First-principles data

* cubic LaPbAlTiO6 (F-43m, #216): SCAN calculated smallest direct gap 3.128 eV
* trigonal ordered Ga0.5Al0.5N (P3m1, #156), biaxially strained by -1.2% in the (0001) plane: HSE06@PBE calculated smallest direct gap 3.902 eV
* trigonal In2Ga3AlSb6 (P3m1, #156): r2SCANh calculated smallest direct gap 0.431 eV
* orthorhombic ordered Zr0.25Ti0.75O2 (C222, #21), -3% [001] uniaxial strain: GFN1-xTB (tight binding) calculated smallest direct gap 1.728 eV
* Cd3Ga2SnO8 (Cm), -1% biaxial strain in the (100) plane: DFT-PBE calculated smallest direct gap 0.409 eV
* cubic CO2 (P2_13, #198): HSE06@PBE calculated smallest direct gap 6.080 eV
* monoclinic ordered MoSe1.25Te0.75 (Pm, #6): optB88-vdW calculated smallest direct gap 0.963 eV
* thortveitite-type In2Ge2O7 (C2/m), +1.6% uniaxial strain along [100], other dimensions held: HSE06@PBE calculated smallest direct gap 3.357 eV; vs observed: unstrained In2Ge2O7 (C2/m): band gap = 4.43 eV
* hexagonal NaNbS2 (P6_3/mmc, #194), biaxially strained by -3.6% in the (10-10) plane: DFT (r2SCAN) calculated smallest direct gap 1.555 eV
* Zn2STe (R3m), +0.8% biaxial strain in the (0001) plane: DFT-PBEsol calculated smallest direct gap 0.295 eV
* orthorhombic ordered Hg0.5Zn0.5Se0.5Te0.5 (Pmm2, #25): hybrid DFT (HSE06) calculated smallest direct gap 0.553 eV
* tetragonal Ba2SnTiO6 (P4/mmm, #123): vdW-DF-cx calculated smallest direct gap 2.118 eV